Calculated properties

DFT (r2SCAN) predicts that Li8Sb2O9 [P-1] has a ΔHf of -2.03 eV/atom.

r2SCAN+rVV10 gives VNb2O6 [P4_2/mnm] a ΔHf of -2.87 eV/atom.

As measured, GaPO4 (trigonal, P3121) has a formation enthalpy of -1413 kJ/mol. DFT (r2SCAN) gives gallium phosphate [Cmm2] a ΔHf of -2.28 eV/atom.

DFT-PBE predicts that cadmium hafnate [R32] has a ΔHf of -2.43 eV/atom.

DFT-PBE gives CoWO2F4 [Cm] a ΔHf of -2.20 eV/atom.

DFT-PBE gives Bi2DyO4Br [P4/mmm] a ΔHf of -1.98 eV/atom.

DFT (r2SCAN) gives TaV3Ru2B4 [Amm2] (no spin) a ΔHf of -0.66 eV/atom.

DFT (r2SCAN) predicts that elpasolite CrNaRb2F6 has a ΔHf of -3.17 eV/atom.

DFT (r2SCAN) gives In2RhRu [Fm-3m] (ISPIN = 1) a ΔHf of -0.29 eV/atom.

In experiments on CuI (F-43m), the formation enthalpy is -67.8 kJ/mol (298.15 K). r2SCAN+D4 predicts that γ-copper(I) iodide has a ΔHf of -0.17 eV/atom.

DFT-PBEsol predicts that A15 IrTi3 has a ΔHf of -0.58 eV/atom.

DFT (r2SCAN) predicts that titanium trihydride [Pm-3n] has a ΔHf of -0.23 eV/atom.

hybrid DFT (HSE06) predicts that Au2CsSb [I4_1/amd] has a ΔHf of -0.37 eV/atom.

DFT-PBE predicts that YCCl [C2/m] has a ΔHf of -1.29 eV/atom.

DFT (r2SCAN) predicts that TiSr3O5 [C2] has a ΔHf of -3.24 eV/atom.

DFT (r2SCAN) predicts that OsRuMn2 [Fm-3m] has a ΔHf of -0.09 eV/atom.